crystal; symmetry; case; functional; remark; result
Aurivillius-phase strontium bismuth tantalum oxide; Cmc2_1, orthorhombic; Si-on-Sr substitution (Si_Sr); r²SCAN; -; "distance from the Si atom to its nearest neighbour, O (charge +2) 1.65 Å; displacement of the Si atom from the lattice site (charge +2) 1.04 Å; distance from the Si atom to its nearest neighbour, O (charge 0) 1.77 Å; displacement of the Si atom from the lattice site (charge 0) 0.81 Å"
chlorinated (0001) face of α-phase Al2O3 with surface densities of 5.1 nm⁻² for terminal Cl and 5.1 nm⁻² for μ-OH; -; etch step *AlCl + HCl(g) → *AlCl-Cl + H (on 1 O) (HCl splitting its H-Cl bond), in-plane cell area of 1.37 nm²; HSE06-D3(BJ)//r2SCAN+rVV10; not checked against measurements; "adsorption energy before reaction (negative if bound) -0.21 eV; reaction energy (from the separated reactants to the product) -0.04 eV; energy of the same dissociation (from the separated reactants to its lowest product found, which may be bonded otherwise than in the equation) -0.16 eV"
amorphous InZnO_x (In/Zn = 1/5); -; "Zn atom (with a share of the trapped electrons; neighbours O at 1.94, 1.98 and 1.99 Å; nearest metal In at 2.72 Å; 2.77 Å from the defect) at interstitial H (charge -1; as a hydroxyl; nearest metals Zn at 2.4 Å, Zn at 2.4 Å, Zn at 2.6 Å, Zn at 2.8 Å and In at 2.9 Å)"; LAK on r2SCAN geometries; "such values missed their lab check; a learned potential made the glass; it may ionize in a larger cell; metals trap two of the electrons, and in HSE06 such forms are almost never as stable as charge +1"; "quadrupole coupling C_Q of ⁶⁷Zn -12.3 MHz; field-gradient asymmetry η 0.71"
amorphous InGaO_x (In/Ga = 1/2); -; "O atom (bonded to 2 In and 1 Ga; 2.48 Å from the defect) at interstitial H (charge +1; as a hydroxyl; nearest metals Ga at 2.3 Å, Ga at 2.4 Å, In at 2.5 Å, Ga at 3.0 Å and In at 3.0 Å)"; r²SCAN; "such values missed their lab check; a learned potential made the glass"; "quadrupole coupling C_Q of ¹⁷O -3.85 MHz; field-gradient asymmetry η 0.61"
diamond cubic elemental silicon; Fd-3m, cubic; Cr–Zn defect pair (Cr_i–Zn_Si), N↑ − N↓ equivalent to 3 μB at q = +1 and 4 μB at q = 0; HSE; -; "mass-weighted displacement ΔQ between the charge states (+1/0) 1.36 amu^½ Å; largest displacement of an atom between the charge states (+1/0) 0.09 Å"
wurtzite gallium mononitride; P6_3mc, hexagonal; Zn–Zn defect pair (Zn_Ga–Zn_Ga), charge 0, spin 1, about Cs symmetry, nucleus: Ga with 4 N at 1.93 to 1.95 Å, 1.93 Å from the atom with the most spin; r2SCAN on HSE06 geometries; "probably depends on the cell's size; the sign means little, as η is near 1"; quadrupole coupling eQVzz/h of ⁶⁹Ga 3.90 MHz
ordered In0.25Al0.75P; P-43m, cubic; Rh-on-In substitution (Rh_In), chemically ordered alloy, elemental reservoirs (Δμ_i = 0 for all species); rev-vdW-DF2 with HSE06 band edges; not checked against measurements; "formation energy with Fermi level in mid gap 1.61 eV; most stable charge with Fermi level in mid gap 0.00 e"
the aqueous cleavage of the Si-O bond of Si(GeH3)3-OH (a cluster model of SiGe) by water (helped by H3PO4); -; 3 further explicit waters, etchant at 1 mol/L, associative path; LC-ωPBE-D3(BJ)/SMD//B3LYP-D4; this method missed its lab check; "Gibbs energy of the reactant complex relative to the separated reactants (25 °C) 12.2 kJ/mol; Gibbs energy of the first transition state relative to the separated reactants (Si-O forms and 2 H transfers, 25 °C) 73.5 kJ/mol; Gibbs energy of the intermediate relative to the separated reactants (adduct, 25 °C) 67.2 kJ/mol; Gibbs energy of the second transition state relative to the separated reactants (Si-O breaks and 2 H transfers, 25 °C) 72.5 kJ/mol; Gibbs energy of the product complex relative to the separated reactants (25 °C) 13.2 kJ/mol"